crystal & case & theory & ionisation energy [eV] \\
\hline
AlBN2 & thin (010)-oriented layer, ca. 10 Å thick, in the ordered crystal's own setting & HSE06 & 6.00 \\